Calculated properties

[transition-state theory on r2SCAN+rVV10] single molybdenum adatom on copper (100) subjected to 3% in-plane biaxial compression (remark: not checked against measurements): rate per path of hopping in the easiest direction (25 °C) = 1.2e+06 s⁻¹, rate per path of hopping in the easiest direction (100 °C) = 2.2e+07 s⁻¹, rate per path of hopping in the easiest direction (250 °C) = 6.2e+08 s⁻¹, rate per path of hopping in the easiest direction (400 °C) = 3.9e+09 s⁻¹